{"compound": "rhodium vanadium oxide (RhV₃O₉)", "space_group": "No. 15", "method": "DFT-r2SCAN", "bulk modulus B0 [GPa]": 46}
{"compound": "lanthanum tin carbide (La₅Sn₃C)", "space_group": "No. 193", "method": "DFT-r2SCAN", "Fermi-level DOS projected onto La 5d orbitals (per eV per La atom)": 0.68, "Fermi-level DOS projected onto La 4f orbitals (per eV per La atom)": 0.082, "Fermi-level DOS projected onto Sn 5s orbitals (per eV per Sn atom)": 0.009, "Fermi-level DOS projected onto Sn 5p orbitals (per eV per Sn atom)": 0.73, "Fermi-level DOS projected onto C 2p orbitals (per eV per C atom)": 0.37}
{"compound": "Hf2ZrPd4Sb4", "space_group": "Pm", "method": "DFT-r2SCAN", "formation energy per atom [eV per atom]": -0.68}
{"compound": "intermetallic Y₂Rh₅InAl₂", "space_group": "No. 127", "method": "DFT-r2SCAN", "average partial charge on yttrium by Bader partitioning [e]": 1.72, "average partial charge on rhodium by Bader partitioning [e]": -1.52, "average partial charge on indium by Bader partitioning [e]": 0.48, "average partial charge on aluminum by Bader partitioning [e]": 1.83}
{"compound": "barium bismuth neptunium oxide (Ba₂BiNpO₆)", "space_group": "No. 12", "method": "DFT-r2SCAN", "formation energy per atom [eV per atom]": -2.79}
{"compound": "intermetallic Mg₄Rh₃Au", "space_group": "No. 166", "method": "DFT-r2SCAN", "remark": "metallic, and in good metals electrons carry most of the heat", "Pugh's ductility index (B/G)": 1.99, "longitudinal sound velocity [km s⁻¹]": 4.97, "transverse wave speed cT [km s⁻¹]": 2.73, "average speed of sound [km s⁻¹]": 3.04, "Debye temperature [K]": 366, "minimum lattice thermal conductivity κ_min [W/mK]": 0.95}
{"compound": "antiperovskite AlHo₃C", "method": "DFT-r2SCAN", "formation energy per atom [eV per atom]": -0.55}
{"compound": "Ti2P", "space_group": "Pnma", "method": "DFT-r2SCAN", "first-neighbor distance r(Ti–P) [Å]": 2.45}